r2SCAN+rVV10 predicts that the reaction 1/2 S2(g) → S(surface) on S adsorbed on clean Si(100)-p(2×2) with tilted dimers, 3.4 atoms/nm² (periodic surface cell, 1.18 nm² in area) (remark: this method missed its lab check on metals; a rebuilt layer, which a real surface needn't reach) has a ΔE_r averaged over coverage from 0 to this value of -2.47 eV and an average ΔE of reaction over the coverage range from 1.7 per nm² to the present coverage of -2.39 eV.

RPBE//r2SCAN+rVV10 gives the reaction H(g) → H(surface) on Ge(111), with one H on each top Ge atom, after adsorbing 3.2 H per nm² (1.25 nm² cell) (remark: r2SCAN+rVV10 missed its lab check on metals; a rebuilt layer, which a real surface needn't reach) a ΔE_r averaged over coverage from 0 to this value of -1.95 eV.